{"formula": "the reaction WBr5* + Zn* → WBr4* + ZnBr* on W(110)", "xc": "harmonic transition-state theory on RPBE//rev-vdW-DF2", "remark": "only an estimate, as no saddle converged", "log10 of the forward rate constant in s⁻¹ (200 °C, per site at unit coverages)": 9.6, "log10 of the forward rate constant in s⁻¹ (300 °C, per site at unit coverages)": 10.2, "log10 of the forward rate constant in s⁻¹ (400 °C, per site at unit coverages)": 10.5, "log10 of the backward rate constant in s⁻¹ (300 °C, per site at unit coverages)": 4.8}
{"formula": "nitrogen-on-oxygen substitutional defect in amorphous indium-gallium-zinc oxide (In:Ga:Zn molar ratio of 2:1:1)", "case": "for EF at the conduction band minimum and ½N2 and ½O2 reservoirs, at the oxygen site formerly bound to zinc at 1.92 and 2.02 Å and indium at 2.09 and 2.15 Å", "xc": "HISS", "remark": "a learned potential made the glass; not checked against measurements, and a related check on crystals missed; a single hole may be bound too weakly; one site in one model", "formation energy (charge 0) [eV]": 5.05}
{"formula": "Si(100)-(2×1) with one OH and one H on each dimer (OH all on the same side of the row) and adsorbed AsH3", "case": "undissociated, 0.85 molecules/nm²", "xc": "r2SCAN+rVV10", "net Bader charge on the adsorbate [e]": 0.04, "vacuum level shift on adsorption [eV]": -0.04}
{"formula": "α-cristobalite SiO2(101) terminated by 4.9 non-geminal single silanol groups per nm²", "case": "reaction O-H* + SiMe3Cl → O-SiMe2Cl* + CH4 (first ligand exchange), lateral cell area of 1.63 nm²", "xc": "RPBE//r2SCAN+rVV10", "remark": "not checked against measurements", "adsorption energy before reaction (negative if bound) [eV]": 0.14, "reaction energy (from the separated reactants to the separated products, at the best site found) [eV]": -1.10}
{"formula": "two-atom system of uncharged Mg and Al in free space", "case": "lowest-energy state found, zero impact parameter, as a function of c.m. collision energy", "xc": "scalar-relativistic r2SCAN", "remark": "not checked against measurements", "distance of closest approach (at 1 eV) [Å]": 2.108, "distance of closest approach (at 3 eV) [Å]": 1.852, "distance of closest approach (at 10 eV) [Å]": 1.469, "distance of closest approach (at 30 eV) [Å]": 1.099, "distance of closest approach (at 100 eV) [Å]": 0.801, "distance of closest approach (at 300 eV) [Å]": 0.587}
{"formula": "gas-phase ion-pair formation e⁻ + iPr-amd → CH3CNCH(CH3)2⁺ + NiPr⁻ + e⁻", "case": "parent molecule: the neutral radical of the N,N'-diisopropylacetamidinato ligand", "xc": "PBE0-D3(BJ)//ωB97X-D3(BJ)", "remark": "not checked against measurements", "thermochemical threshold energy at 0 K [eV]": 8.71}
{"formula": "thermal ALD of Rh on Rh(111) from RhCl3, then H2O", "case": "doses: 10 Pa for 2 s then 100 Pa for 10 s, with 5 s purges", "xc": "a mean-field microkinetic model on rev-vdW-DF2 (worse than guessing on published processes)", "remark": "this model missed its lab check; no growth of Rh, with solid RhO2 favoured; that may be false, as this functional puts deposition too far uphill; growth may be false, as a reactant would probably just condense", "net Rh growth per cycle (300 °C) [atoms/nm²]": 0.081}
{"formula": "amorphous Si3N4 with 4.3 NH2 and 4.3 NH per nm²", "case": "reaction [C7H5O2]* + MoO2Cl2 → Cl* + [C7H5O2]MoO2Cl at a full inhibitor layer of benzoic acid (bound by PhCOOH + NH2* → C7H5O2* + NH3; 4.3 per nm²), less one molecule per cell,, 1.16 nm² cell", "xc": "HSE06-D3(BJ)//r2SCAN+rVV10", "remark": "not checked against measurements; its edge-sharing tetrahedra may be unusually reactive; one patch of a glass that a learned potential made; the slab has a lower form", "reaction energy (from the separated reactants to the separated products) [eV]": 0.56}
{"formula": "bare Mo(110)", "case": "reaction MoO2Br2 → MoO2Br* + Br* at a full inhibitor layer of bis(dimethylamino)dimethylsilane (bound by SiMe2(NMe2)2 → SiC6H17N2* + ½ H2; 2.0 per nm²), 1.54 nm² cell, gas at 10 Pa", "xc": "transition-state theory on optB88-vdW//r2SCAN+rVV10", "remark": "not checked against measurements; from a constrained structure, not a true saddle; the adsorbed precursor is ionized, so this holds only at about one per cell; the inhibitors move aside, over an unknown barrier; the rate leaves out the wait in a deeper state, so may be far too fast; the top may be a constrained point on the way into the layer; with estimated vibrations", "log10 of the net rate per site in s⁻¹, ignoring competing reactions (250 °C)": 4.1, "log10 of the net rate per site in s⁻¹, ignoring competing reactions (400 °C)": 4.1, "log10 of the net rate per site in s⁻¹, ignoring competing reactions (550 °C)": 4.0}
{"formula": "an extra O atom in amorphous Ta75Si25", "case": "mean over cells, at the highest saddle of the easiest endless path", "xc": "r²SCAN", "remark": "a learned potential made the glass", "distance from O to the nearest host atom [Å]": 1.99, "coordination number of O": 3.7}
{"formula": "gaseous TiF4(NCMe)", "case": "name: (acetonitrile)tetrafluorotitanium", "xc": "PBE0-D3(BJ)//ωB97X-D3(BJ)", "remark": "not checked against measurements", "vertical ionization energy [eV]": 12.70, "adiabatic ionization energy (the cation is rearranged) [eV]": 10.62, "vertical electron affinity [eV]": 0.34, "adiabatic electron affinity (the anion is in loosely held pieces) [eV]": 1.59, "anion vertical detachment energy (the anion is in loosely held pieces) [eV]": 3.11}
{"formula": "Co adatom on a free-standing 1H-MoSe2 monolayer with a V_Se2 column vacancy (top and bottom Se of the same column missing)", "xc": "HSE06+rVV10 on r2SCAN+rVV10 geometries", "remark": "not checked against measurements; assumes that the spin changes freely; leaving the opening costs more", "barrier to pass through the sheet from where it lands [eV]": 1.94}
{"formula": "InGaZnO4", "sg": "No. 10", "case": "V_In center, Ga and Zn ordered in rows, charge -1, spin 1, on the In site with 6 O at a mean 2.19 Å, about C2h symmetry, nucleus: Ga with 5 O at 1.87 to 2.17 Å, 4.8 Å from the atom with the most spin, mean of 4 alike", "xc": "DD-PBE0 on HSE06 geometries", "remark": "this charge is never the stable one", "quadrupole coupling eQVzz/h of ⁶⁹Ga [MHz]": 8.52, "net spin on the atom (in its Voronoi cell) [electrons]": 0.000}
{"formula": "Ge(100)-(2×1), with one OH and one H on each dimer, and every OH on the same side of the row", "case": "band of the bend of OH bonded to Ge (the higher in wavenumber of 2 such; 2 modes per cell) at the reacting site after the step O-H* + SiMe3(NMe2) → O-SiMe3* + HNMe2, 1.3 nm² cell", "xc": "rev-vdW-DF2", "remark": "not checked against measurements; the product may have lower forms", "infrared intensity (per cell, field normal to the surface) [km/mol]": 59}
{"formula": "gas-phase dissociative ionization e⁻ + HfCp → Hf + Cp⁺ + 2 e⁻", "xc": "CCSD(T)//ωB97X-D3(BJ)", "remark": "not checked against measurements; spin-contaminated; an atom's spin-orbit lowering may be too small", "thermochemical threshold energy at 0 K [eV]": 12.76}
{"formula": "ZrCl⁺ + H + 2e⁻ channel in electron ionization of gaseous ZrHCl", "xc": "r2SCAN-D4//ωB97X-D3(BJ)", "remark": "not checked against measurements", "thermochemical threshold energy at 0 K [eV]": 9.63}
{"formula": "Co/Si-terminated CoSi(100) with adsorbed CNC(CH2)NC", "xc": "rev-vdW-DF2", "remark": "this method missed its lab check", "formation energy (against CH4(g), NH3(g) and H2(g)) [eV]": 6.66}
{"formula": "the gas-phase ion-pair formation e⁻ + 1-C6H12 → CH3CH2CHCH2CHCH2⁺ + H⁻ + e⁻", "case": "parent molecule: 1-hexene", "xc": "ωB97M-V//ωB97X-D3(BJ)", "remark": "not checked against measurements", "thermochemical threshold energy at 0 K [eV]": 10.06}
{"formula": "4H-SiC", "case": "O_C-P_C, charge-state-specific ground-state geometry", "xc": "DD-r2SCAN", "remark": "the pair may not be bound; not checked against measurements", "lowest principal value of the elastic dipole (positive if it expands the crystal) (charge +3, Fermi level at the valence band top) [eV]": 4.1, "middle principal value of the elastic dipole (positive if it expands the crystal) (charge +3, Fermi level at the valence band top) [eV]": 19.8, "highest principal value of the elastic dipole (positive if it expands the crystal) (charge +3, Fermi level at the valence band top) [eV]": 26.1}
{"formula": "amorphous 2:1:3 indium-gallium-zinc oxide", "case": "In atom (bonded to 5 O; 3.78 Å from the defect) at an O vacancy (charge 0; the missing O was bonded to 2 In and 1 Zn; nearest metals Zn at 1.7 Å, In at 1.9 Å, In at 2.1 Å, In at 3.3 Å and Zn at 3.5 Å)", "xc": "r²SCAN", "remark": "not checked against measurements; a learned potential made the glass; it may ionize in a larger cell; with the core hole its sign may differ", "initial-state In 1s binding-energy shift (relative to its element's mean in the defect-free film) [eV]": -0.09, "initial-state In 1s binding-energy shift (relative to the same atom without the defect) [eV]": 0.05}
{"formula": "the (30-31)[1-210] symmetric tilt grain boundary in hcp Os", "xc": "r²SCAN", "remark": "not checked against measurements", "work of separation [J/m²]": 5.54}
{"formula": "CuAu-I ordered InGaAs2", "case": "technetium substitutional on gallium, total magnetization (μB): 1 for q = +1, 0 for q = 0", "xc": "HSE", "mass-weighted displacement ΔQ between the charge states (+1/0) [amu^½ Å]": 1.17, "largest displacement of an atom between the charge states (+1/0) [Å]": 0.03}
{"formula": "wurtzite GaN", "case": "V_Ga-V_N, charge +2, spin 1, about Cs symmetry, nucleus: Ga with 4 N at 1.93 to 1.94 Å, 1.93 Å from the atom with the most spin, mean of 2 alike", "xc": "PBEsol on HSE06 geometries", "remark": "the sign means little, as η is near 1", "quadrupole coupling eQVzz/h of ⁶⁹Ga [MHz]": -3.82}
{"formula": "HI_ads → H_ads + I_ads on the (0001) surface of cobalt", "xc": "harmonic transition-state theory on rev-vdW-DF2", "remark": "this method missed its lab check on barriers; no saddle was found on the path", "log10 of the forward rate constant in s⁻¹ (200 °C)": 12.9, "log10 of the forward rate constant in s⁻¹ (300 °C)": 13.1, "log10 of the forward rate constant in s⁻¹ (400 °C)": 13.1, "log10 of the backward rate constant in s⁻¹ (300 °C, per site at unit coverages)": -4.2, "log10 of the reaction probability per collision from the gas (300 °C)": 0.0}
{"formula": "rutile GeO2", "case": "Ti_Ge center, charge state 0", "xc": "r²SCAN", "remark": "such values missed their lab check", "initial-state O 1s binding-energy shift from the perfect crystal (mean over 4 atoms 1.9 Å from the defect's centre) [eV]": -0.14, "initial-state O 1s binding-energy shift from the perfect crystal (mean over 2 atoms 2.0 Å from the defect's centre) [eV]": -0.09, "initial-state Ge 2p binding-energy shift from the perfect crystal (mean over 2 atoms 2.9 Å from the defect's centre) [eV]": -0.01, "initial-state O 1s binding-energy shift from the perfect crystal (mean over 4 atoms 3.3 Å from the defect's centre) [eV]": 0.01, "initial-state O 1s binding-energy shift from the perfect crystal (mean over 3 atoms 3.4 Å from the defect's centre) [eV]": 0.00, "initial-state O 1s binding-energy shift from the perfect crystal (mean over 2 atoms 5.2 Å from the defect's centre) [eV]": 0.04}
{"formula": "gaseous B(GeH3)Cl2⁻", "case": "doublet, anion of: dichloro(germyl)borane", "xc": "ωB97X-D3(BJ)", "zero-point energy [eV]": 0.764, "lowest harmonic wavenumber [cm-1]": 106, "highest harmonic wavenumber [cm-1]": 2078}
{"formula": "MeSH adsorbed on bare α-Al2O3(0001)", "case": "undissociated, 0.73 molecules/nm²", "xc": "HSE06-D3//r2SCAN+rVV10", "remark": "not checked against measurements", "adsorption energy (negative if bound) [eV]": -1.43}
{"formula": "amorphous gallium-zinc oxide (1:5 Ga:Zn)", "case": "Zn atom (with a share of the trapped electrons; neighbours O at 1.96 and 2.05 Å; nearest metal Zn at 2.41 Å; 4.02 Å from the defect) at interstitial H (charge -1; as a hydroxyl; nearest metals Zn at 2.4 Å, Zn at 2.4 Å, Zn at 2.6 Å, Zn at 2.6 Å and Zn at 2.7 Å)", "xc": "HSE06 ΔSCF on r2SCAN geometries", "remark": "not checked against measurements; a learned potential made the glass; metals trap two of the electrons, and in HSE06 such forms are almost never as stable as charge +1; includes a lasting rearrangement of the glass; without the cell's charged background, about 0.2 eV higher per unit of positive charge", "core-level Zn 2p binding-energy shift (relative to its element's mean in the defect-free film) [eV]": 0.09}
{"formula": "gaseous Ga(acac)3", "case": "name: tris(acetylacetonato)gallium", "xc": "binary-encounter-Bethe (BEB) theory on Hartree-Fock orbitals with an ωB97M-V threshold", "remark": "not checked against measurements", "peak total electron-impact ionization cross section [Å²]": 44.5, "electron energy at the peak of the ionization cross section [eV]": 83}
{"formula": "Lu-Nb co-doped m-HfO2 (P21/c), 12.5 cat% Lu and 12.5 cat% Nb", "case": "unstressed, disorder represented by a single Hf24Lu4Nb4O64 quasirandom cell", "xc": "HSE06 on r2SCAN+rVV10 geometries", "remark": "not checked against measurements", "energy relative to the polar Pca21 phase [meV per formula unit]": -53.7}
{"formula": "WSi2", "sg": "No. 139", "case": "W_Si center", "xc": "PBEsol + defect scattering theory", "remark": "not checked against measurements; only the initial slope, as a whole at.% may add far less; may not be converged with the cell's size; spin-orbit coupling would change it", "residual resistivity in the dilute limit (averaged over directions) [μΩ cm per at.%]": 55.6}
{"formula": "aqueous Si-O scission with HF2⁻ as the etching species (Si(OH)3-OSiH3 cluster for SiO2)", "case": "1 further explicit water, etchant at 1 mol/L, associative path", "xc": "ωB97M-V/C-PCM//B3LYP-D4", "remark": "this method missed its lab check; with so few waters the separated reactants lie too high, so the etchant seems too reactive", "Gibbs energy barrier at 25 °C (largest rise from the reactants or any minimum reached first) [kJ/mol]": 41.2, "log10 of the Eyring rate per bond in s⁻¹ (25 °C, 1 mol/L of etchant)": 5.6}